Simulation summary

Compound  Symmetry  System  Functional  Remark  Result
Pt diffusion along the (10-12)[1-210] symmetric tilt grain boundary in hcp Ru  -  -  RPBE  the same calculation in r2SCAN missed its lab check  migration barrier of the Pt_Ru–V_Ru complex in the [12̄10] direction 2.42 eV; migration barrier of the Pt_Ru–V_Ru complex in the [101̄1̄] direction 2.68 eV
bare hexagonal La₂O₃(0001) surface  -  surface O atom (bonded to 4 La; 0.8 Å below the adsorbate-free surface's top heavy atom) beside reacted HCOOH (split into CHO2 (on La) and H (on O)), adsorption density 0.83 nm⁻²  r2SCAN ΔSCF on r2SCAN+rVV10 geometries  its lab check passed, but had no case like this; other products may be lower; a little less sure, as it converged slowly  O 1s core-level binding energy (CLBE, from the surface's pre-adsorption vacuum level, aligned to one measured peak) 533.03 eV
anatase TiO₂(001) hydroxylated to 4.7 terminal OH groups/nm²  -  C atom (bonded to H, C and N; 2.3 Å above the adsorbate-free surface's top heavy atom) of intact adsorbed imidazole, adsorption density 0.78 nm⁻²  PBEsol ΔSCF on r2SCAN+rVV10 geometries  not checked against measurements; the real surface's full reconstruction is left out  core-level C 1s binding-energy shift (relative to C bonded to H, C and N in gaseous imidazole, 1.37 and 1.37 Å from its heavy neighbours) 0.18 eV
H transfer from EtCp* to the Ir(100) surface to form cyclo[C(CH₂CH₂)CHCHCHCH]* and H*  -  -  rev-vdW-DF2  not checked against measurements  reaction energy for separately adsorbed reactants and products -0.48 eV
gaseous OsO2  -  name: osmium dioxide  binary-encounter-Bethe (BEB) theory on G0W0 levels//ωB97X-D3(BJ)  not checked against measurements  electron-impact ionization rate constant (Maxwellian EEDF, T_e = 2 eV) 1.7e-16 m³/s; electron-impact ionization rate constant (Maxwellian EEDF, T_e = 3 eV) 1.5e-15 m³/s; electron-impact ionization rate constant (Maxwellian EEDF, T_e = 5 eV) 1e-14 m³/s; electron-impact ionization rate constant (Maxwellian EEDF, T_e = 10 eV) 5.5e-14 m³/s
W(110) (clean surface)  -  C atom (in C6H14N; bonded to H, N and 2 C; one of 2 alike) of the adsorbed product of the step SiH3(NiPr2) → SiH3* + NiPr2*, adsorption density 0.88 nm⁻²  r2SCAN on r2SCAN+rVV10 geometries  the product may have lower forms  Bader effective charge of carbon in the ground state 0.35 e; net Bader charge of the core-ionized carbon atom, core-hole charge included -0.72 e; screening electrons gained by the adsorbate with the core hole (Bader count, which overstates charge transfer) 0.55
intermetallic OsAl  Pm3̄m  freestanding 1.06 nm (110) film, decomposed using atomic-sphere projections, conduction along [001] at 300 K, film of 5 atomic planes  r²SCAN  -  relative contribution of atomic layer 1 from the top (aluminum and osmium) to the ballistic conductance 23.3 %; relative contribution of atomic layer 2 from the top (aluminum and osmium) to the ballistic conductance 19.6 %; relative contribution of atomic layer 3 from the top (aluminum and osmium) to the ballistic conductance 14.0 %
amorphous oxide with a metal composition of In:Ga:Zn = 5:1:6  -  In atom (bonded to 6 O; 3.73 Å from the defect) at an O vacancy (charge +2; the missing O was bonded to 3 In; nearest metals In at 2.1 Å, In at 2.3 Å, In at 2.4 Å, In at 3.0 Å and In at 3.2 Å)  r²SCAN  not checked against measurements; a learned potential made the glass; without the cell's charged background, about 0.2 eV higher per unit of positive charge; with the core hole its sign may differ  initial-state contribution to the In 1s binding energy shift from the average over In atoms in the defect-free film 0.07 eV; initial-state ΔBE(In 1s) vs. the same atom without the defect 0.17 eV
ruthenium silicide RuSi  Pm3̄m  shear plane (001), shear direction [100], remaining stresses zero  r²SCAN  -  minimum eigenvalue of the acoustic tensor at 10.5% shear strain 68.2 GPa
amorphous In-Ga oxide (In:Ga = 1:5)  -  O atom (of a hydroxyl; neighbours Ga at 1.98 Å (which has 5 O), In at 2.11 Å (4 O); H at 0.984 Å; 0.98 Å from the defect) at interstitial H (charge -1; as a hydroxyl; nearest metals Ga at 2.4 Å, In at 2.6 Å, Ga at 2.6 Å, Ga at 2.9 Å and In at 3.2 Å)  HSE06 on r2SCAN geometries  such values missed their lab check; a learned potential made the glass; metals trap two of the electrons, and in HSE06 such forms are almost never as stable as charge +1; includes a lasting rearrangement of the glass; the sign means little, as η is near 1  oxygen-17 quadrupolar coupling C_Q -5.37 MHz; electric field gradient asymmetry parameter 0.98
beta-Ga₂O₃  -  gallium-site lithium next to gallium-site zirconium, charge 0, spin 1/2, on the Ga site with 4 O at a mean 1.84 Å and the Ga site with 6 O at a mean 2.00 Å, about C1 symmetry, nucleus: Zr with 6 O at 1.92 to 2.29 Å, part of the defect, 4.48 Å from the atom with the most spin  r2SCAN on HSE06 geometries  -  ⁹¹Zr quadrupole coupling constant C_Q -51.3 MHz; spin density integrated over the atom's Voronoi cell 0.000 electrons
H substituting for one Pd atom in the first layer of the Pd(100) surface  -  vacancy formation included, H at the side of the vacancy  BEEF-vdW on rescaled rev-vdW-DF2 geometries  the same calculation in rev-vdW-DF2 missed its lab check on pure metals  E_subst(H_Pd) relative to ½ H₂(g) and Pd(s) 0.33 eV; energy change on moving the impurity to this site from an equivalent site 3.9 Å below the surface -0.70 eV
reaction Si2H6* → 2 SiH3* on Si-terminated tetragonal WSi2(112) precovered with 9.6 CO per nm²  -  slab area 1.24 × 10⁻¹⁴ cm² per cell  harmonic transition-state theory on r2SCAN+rVV10//rev-vdW-DF2  the same calculation in rev-vdW-DF2 missed its lab check on clean surfaces' barriers; the surface itself rearranges; the layer rearranges into a lower form than its reference; an adsorbed state may be short-lived; the layer has a lower arrangement that the search missed; the saddle has no imaginary mode on a rigid slab; counts from the reactant's rearranged layer; the top may be too high, as its layer is in a higher form than the reactant's; the search may have missed a lower arrangement of the layer; may include a further rebuilding of the surface; the layer is metastable; DFT didn't follow the whole path  log10 of the forward rate constant in s⁻¹ at 200 °C -9.1; log10 of the forward rate constant in s⁻¹ at 300 °C -5.7; log10 of the forward rate constant in s⁻¹ at 400 °C -3.2
amorphous In-Ga-Zn oxide (In:Ga:Zn = 1:3:2)  -  Zn atom (bonded to 4 O; 2.77 Å from the defect) at interstitial H (charge -1; as a hydroxyl; nearest metals Ga at 2.4 Å, Ga at 2.7 Å, Ga at 2.7 Å, In at 2.7 Å and In at 2.8 Å)  r²SCAN  such values missed their lab check; a learned potential made the glass; metals trap two of the electrons, and in HSE06 such forms are almost never as stable as charge +1  C_Q(⁶⁷Zn) 16.9 MHz; electric field gradient asymmetry parameter 0.13
amorphous HfO2 with 6.7 OH per nm²  -  band of the O-H stretch of weakly hydrogen-bonded OH bonded to two Hf (one mode per cell) at the reacting site after the step O-H* + O-HfCl3* → (O)2HfCl2* + HCl (earlier: HfCl4 binds at O-H and loses Cl as HCl), 1.2 nm² cell  rev-vdW-DF2  one small patch, and a learned potential made the glass; the product may have lower forms  avg. bond length (stretching bonds) 0.982 angstrom
h-BN  P6₃/mmc  boron-site beryllium next to nitrogen-site carbon, at the measured lattice, charge +1, spin 1/2, about Cs symmetry, nucleus: B with 3 N at 1.44 to 1.46 Å, 1.46 Å from the atom with the most spin, mean of 2 alike, the lower in isotropic coupling's size of 2 such  HSE06  in a test radical the isotropic part was over 25% off the all-electron value  smallest-magnitude principal value of the ¹¹B hyperfine tensor -5.32 MHz; ¹¹B principal hyperfine component A_2 (intermediate in magnitude) -12.9 MHz; largest-magnitude principal value of the ¹¹B hyperfine tensor -15.0 MHz; core polarisation term of the ¹¹B isotropic HFCC 0.42 MHz
H⁻ production by DEA to gas-phase SeH(NiPr₂) with Se(NiPr₂) as the neutral fragment  -  -  CCSD(T)//ωB97X-D3(BJ)  not checked against measurements  thermodynamic energy threshold E_thr at 0 K 1.89 eV
interstitial K in amorphous Ta₄₀W₃₅Si₂₅  -  initially placed in the largest voids and relaxed, averaged over sites  r²SCAN  a learned potential made the glass  Bader charge of K at its equilibrium site 0.46 e; QTAIM atomic volume of K at the equilibrium position 13.5 Å3; K magnetic moment at the energy minimum 0 Bohr magnetons; equilibrium distance between K and the closest atom 2.58 angstrom
Si dangling bond (backed by three Si) with added OH near the Al₂O₃/Si(001) interface  -  in the silicon layer, 0.6 Å away from interface 2 with Al₂O₃, bottom (001) face  r²SCAN  one site in one model; the site was built around H, so may be tight; a lower structure may be missing; its depth differs with its charge; not checked against measurements  passivation reaction energy (negative = exothermic) with O₂ and H₂ molecules as reservoirs, E_F at mid-gap of Si -4.48 eV; energy change on passivation by H₂O, giving off 1/2 H₂, with the Fermi level at the centre of the silicon band gap (negative if energy is released) -1.99 eV
gaseous CoCp(SMe2)⁺  -  quartet, cation of: (cyclopentadienyl)(dimethyl sulfide)cobalt  ωB97X-D3(BJ)  -  shortest centre–ligand Co–C bond distance 2.125 angstrom; max. central atom-ligand distance d(Co-C) 2.247 angstrom; r(Co-S) 2.288 angstrom; Cp–Co–S bond angle 146 deg
reaction Ti(N(CH3)2)2Cl2* → Ti(CH3NCH2)(N(CH3)2)Cl2* + H* on Al-terminated γ-TiAl(110) precovered with 3.7 N(CH3)2 per nm²  -  slab area 1.37 × 10⁻¹⁴ cm² per cell  rev-vdW-DF2  this method missed its lab check on clean surfaces' barriers; the program warned about an electronic state; no saddle was found on the path; it binds differently on the clean surface  peak energy shift ΔE_peak vs. the clean surface (proposed path, gas-referenced energies) 2.08 eV
Si0.5Ge0.5(100)-(2×1), with one H on each dimer atom  -  etch step (*GeH)(*Si)2SiH + F2(g) → (*Si)2SiHF + *GeHF (F2 breaking the Si-Ge dimer bond), at the Si that starts bonded to H at 1.49, Si at 2.35, Si at 2.36 and Ge at 2.46 Å, whose 2.46 Å bond breaks, 1.22 nm² cell  r2SCAN+rVV10  one random arrangement of the alloy  change in perpendicular dipole moment per cell from the starting surface to the end of the step (positive towards the vacuum, any evolved gas removed) -0.22 e Å
amorphous InGaZnO4 (cooled at 3 K/ps)  -  In atom (bonded to 6 O; to 5 O without the defect; 3.89 Å from the defect) at an O vacancy with one H 2.2 Å away (charge -1; as H on metal; the missing O was bonded to 1 In, 1 Ga and 2 Zn; the metals nearest to the vacant site are Ga at 1.7 Å, Zn at 1.8 Å, Zn at 2.3 Å, In at 2.4 Å and Zn at 2.9 Å)  HSE06 on r2SCAN geometries  such values missed their lab check, which had only other elements; a learned potential made the glass; metals trap two of the electrons, and in HSE06 such forms are almost never as stable as charge +1  ¹¹⁵In quadrupole coupling C_Q (eQV_zz/h) 335 MHz
the gas-phase dissociation Cu(acac)(py)⁺ → Cu(py)⁺ + acac  -  acac: acetylacetonato, py: pyridine  ωB97M-V//ωB97X-D3(BJ)  not checked against measurements; the double hybrid and the other functionals disagree  0 K dissociation energy 3.13 eV
HfSiO4  I41/amd  P on Si's site next to Y on Hf's site, charge +1, spin 1/2, about Cs symmetry, nucleus: Si with 4 O at 1.59 to 1.69 Å, 1.69 Å from the atom with the most spin  DD-PBE0 on HSE06 geometries  -  spin density integrated over the atom's Voronoi cell -0.015 electrons
amorphous oxide with a metal composition of In:Ga:Zn = 1:4:1  -  Ga atom (bonded to 4 O; 3.87 Å from the defect) at interstitial H (charge -1; as H on metal; nearest metals Ga at 1.7 Å, Ga at 1.8 Å, Ga at 2.7 Å, Ga at 2.9 Å and Zn at 3.2 Å)  LAK on r2SCAN geometries  such values missed their lab check; a learned potential made the glass; usually not the lowest form at this charge  ⁷¹Ga quadrupole coupling constant (C_Q) -8.8 MHz
amorphous In-Ga-Zn oxide (In:Ga:Zn = 1:1:4)  -  Ga atom (neighbours O at 1.79, 1.83, 1.84 and 1.94 Å; nearest metal In at 3.04 Å), defect-free, quenched sample 6  HSE06 ΔSCF on r2SCAN geometries  not checked against measurements; a learned potential made the glass  Ga 2p core-level shift (CLS) from the mean Ga binding energy in the pristine film 0.19 eV
NbSi2  P6222  dissolved Pt, rich limits set by the pure elements or spontaneous vacancies, ignoring other compounds  optB86b-vdW on r2SCAN geometries  the same calculation in r2SCAN missed its lab check  equilibrium activation energy Q for diffusion via Si vacancies in the Nb-rich limit, measured from its lowest-energy site 2.16 eV; equilibrium E_a for Si-vacancy-assisted diffusion from the ground-state site, Si-rich 3.63 eV
Co(acac)2 + HI → Co(acac)I + Hacac (gas phase)  -  Hacac: acetylacetone (enol), acac: acetylacetonate  PBE0-D3(BJ)//ωB97X-D3(BJ)  the same calculation in ωB97M-V missed its lab check on transition metals' reaction enthalpies  enthalpy change from reactants to products at 298 K 10.9 kJ mol⁻¹
Al(111) (clean)  -  band of the Al-Cl stretch of Cl bonded to Al and Mo (the higher in wavenumber of 2 such; 2 modes per cell) at the reacting site after the step MoCl4* → MoCl3* + Cl* (earlier: MoCl5 dissociates at its bond to Cl), computational cell 1.1 nm² in area  rev-vdW-DF2  not checked against measurements; the product may have lower forms  I_IR per cell (E ⊥ surface) 20 km/mol
amorphous In₂O₃ (a-In₂O₃)  -  O atom (bonded to 4 In; 3.72 Å from the defect) at an O vacancy with one H 2.6 Å away (charge -1; as H on metal; the missing O was bonded to 4 In; the metals nearest to the vacant site are In at 1.8 Å, In at 2.1 Å, In at 2.3 Å, In at 3.0 Å and In at 3.9 Å)  HSE06 on r2SCAN geometries  such values missed their lab check; a learned potential made the glass; it may ionize in a larger cell; metals trap two of the electrons, and in HSE06 such forms are almost never as stable as charge +1  oxygen-17 quadrupolar coupling C_Q -1.86 MHz
hydroxylated α-cristobalite SiO₂(101) (single silanols, 4.9 OH/nm²)  -  band of the Si-O stretch of OH bonded to Si (mixed with the bend of OH bonded to Si; motion of the slab's own bonds; the 2nd highest in wavenumber of 3 such; 3 modes per cell) at the reacting site after the step O-H* + SiPh(OMe)3 → O-SiPh(OMe)2* + MeOH, computational cell 1.6 nm² in area  r2SCAN+rVV10  the product may have lower forms  avg. bond length (stretching bonds) 1.622 angstrom; axial component of the bond's Cartesian interatomic force constant 27.3 eV/Å²; proportion of the band due to the named motion 55 %